{"formula": "Ga₂Ag₂Te₃Se", "sg": "#5", "xc": "hybrid DFT (HSE06)", "calculated VBM–CBM gap [eV]": 1.3}
{"formula": "Pt₅WP", "sg": "#123", "xc": "DFT (r2SCAN)", "calculated VBM–CBM gap [eV]": 0.0}
{"formula": "stannite GaZn₂CuSe₄", "xc": "DD-r2SCANH with spin-orbit coupling", "calculated VBM–CBM gap [eV]": 1.9}
{"formula": "MgB₂O₄ (magnesium metaborate)", "sg": "#15", "xc": "hybrid DFT (HSE06)", "calculated VBM–CBM gap [eV]": 8.9}
{"formula": "NbLa₂KO₆", "sg": "#12", "xc": "hybrid DFT (HSE06)", "calculated VBM–CBM gap [eV]": 5.3}
{"formula": "Ag₂BaF₄", "sg": "#62", "xc": "DFT (r2SCAN)", "calculated VBM–CBM gap [eV]": 1.9}
{"formula": "KBe4P3", "sg": "P4/mmm", "xc": "hybrid DFT (HSE06)", "calculated VBM–CBM gap [eV]": 1.3}
{"formula": "Zn₂TeSe", "sg": "#160", "xc": "hybrid DFT (HSE06)", "calculated VBM–CBM gap [eV]": 1.5, "measured": "ZnSe0.5Te0.5 (alloy, F-43m): band gap = 2.3 eV"}